DFT results

BEEF-vdW predicts that tetragonal intermetallic MgAuZn2 in #139 has a D(E) averaged from about 0.2 eV below to about 0.2 eV above E_F of 0.285 states/eV per atom and a ⟨v_F⟩ of 9.704 10⁵ m/s.

optPBE-vdW predicts that orthorhombic tantalum niobium vanadium nitride (TaNbV2N4) in #25 has a D(E) averaged from about 0.2 eV below to about 0.2 eV above E_F of 0.126 states/eV per atom.

r2SCAN gives tetragonal intermetallic La2Sc4InGa5 in #139 a D(E) averaged from about 0.4 eV below to about 0.4 eV above E_F of 0.543 states/eV per atom, a highest Gamma-point phonon wavenumber of the calculated cell of 246.0 1/cm and a mixing energy relative to LaSc2In3 and LaSc2Ga3 in the P4/mmm structure of 14.02 meV per atom.

HISS predicts that trigonal ZrV2S4Se2 in #164 (under biaxial strain of -1.5% in the (0001) plane) has a largest local spin magnetic moment μ_spin of 1.735 μB.

HSE06 predicts that orthorhombic tungsten sulfide (WS3) in #74 has a theoretical band gap E_g of 0.00 eV.

SOGGA11-X predicts that triclinic calcium bismuth oxide (Ca2Bi2O7) in #2 has a theoretical band gap E_g of 4.41 eV.

r2SCAN gives orthorhombic Cd6S5Se in #25 (remark: without LO-TO splitting) a highest optical phonon frequency at Γ of 292 1/cm.

GLLB-SC gives rhombohedral scandium aluminum nitride (ScAlN2) in #166 (uniaxial [11-20] strain of -0.8%) a theoretical band gap E_g of 2.29 eV.